Calculated properties

c-Si, point defect Mo_Si, N↑ − N↓ equivalent to 2 μB at q = 0 and 1 μB at q = -1 | HSE06 hybrid DFT (remark: such values missed their lab check) | lattice relaxation energy in charge state 0, starting from the relaxed structure of charge state -1 0.06 eV | S_HR in charge state 0, from the geometry of charge state -1 1.8 | effective vibrational quantum ħΩ at charge 0 along the generalized coordinate Q between charge states 0 and -1 35 meV | lattice relaxation energy in charge state -1, starting from the relaxed structure of charge state 0 0.06 eV | S_HR in charge state -1, from the geometry of charge state 0 1.8 | effective vibrational quantum ħΩ at charge -1 along the generalized coordinate Q between charge states 0 and -1 35 meV